Task: estimate the DD-RSH-CAM result for a Pd_i center in monoclinic tetraboron carbide (space group Cm) (remark: a lower state may be missing; less sure for a partly filled d or f shell; a charge may not be stable; this method missed its lab check).
Answer: (+/2+) level relative to the valence band maximum 0.22 eV and (+/2+) level's depth below the conduction band minimum 3.79 eV

Task: estimate the HSE06 on r2SCAN geometries result for W dissolved interstitially in a-SiCN:H with 21% H (cell average, taking the minimum-energy configuration from each cell) (remark: not checked against measurements; the glass is a bond-switching model; the guest binds to a flaw of the glass in some cells).
Answer: (2+/3+) level relative to the valence band maximum 0.59 eV, (+/2+) level relative to the valence band maximum 0.77 eV and (0/+) level relative to the valence band maximum 1.20 eV

Task: estimate the DD-RSH-CAM result for an Ag_i center in YAG (yttrium aluminium garnet) (remark: a lower state may be missing; less sure for a partly filled d or f shell; the host's gap may be too wide; this method missed its lab check).
Answer: (2+/3+) level relative to the valence band maximum 1.68 eV, (2+/3+) level's depth below the conduction band minimum 6.40 eV, (+/2+) level relative to the valence band maximum 2.32 eV and (+/2+) level's depth below the conduction band minimum 5.76 eV

Task: estimate the HSE06 result for Ir on Zn's site in MgZnSe2 (space group P-4m2) (an ordered alloy) (remark: spin-orbit coupling matters here, and is left out; less sure for a partly filled d or f shell; the host's gap may be too narrow).
Answer: (0/+) level relative to the valence band maximum 0.97 eV, donor ionization energy (0/+) 1.97 eV, acceptor ionization energy (-/0) 2.41 eV and (-/0) level's depth below the conduction band minimum 0.53 eV

Q: What does r2SCAN give for Cu on Ga's site next to Si on As's site in zinc-blende GaAs (space group F-43m) (in its lowest form at each charge) (remark: the pair may not be bound; one charge would lose its carrier to a band)?
A: The (3-/2-) level relative to the valence band maximum is 1.13 eV, the linear pressure coefficient of ε(-2/-3) − E_VBM is 20 meV/GPa and the pressure coefficient of the (-2/-3) transition level relative to the conduction band, as depth below the CBM is 90 meV/GPa.

Task: estimate the r2SCAN with HSE06 band edges result for a Ta_i center in orthorhombic silicon carbodiimide nitride (space group Aea2) (remark: a lower state may be missing; spin-orbit coupling matters here, and is left out; less sure for a partly filled d or f shell; an unsure finite-size correction; the carriers may be the host's own; a charge may not be stable; the host's gap may be too narrow).
Answer: (3-/-) level relative to the valence band maximum 5.23 eV and (3-/-) level's depth below the conduction band minimum 0.54 eV

Task: estimate the PBEsol on r2SCAN geometries result for Sc interstitial in a-Si2N2O (cell average, taking the minimum-energy configuration from each cell) (remark: not checked against measurements; a learned potential made the glass; the guest binds to a flaw of the glass in some cells).
Answer: (+/3+) level relative to the valence band maximum 0.40 eV

Q: What does HSE06 give for Mg on Si's site in alpha-Si3N4 (space group P31c) (on the 6c site with 4 N neighbours at a mean 1.73 Å) (remark: the host's gap may be too narrow)?
A: The acceptor ionization energy (-/0) is 0.71 eV and the (-/0) level's depth below the conduction band minimum is 5.42 eV.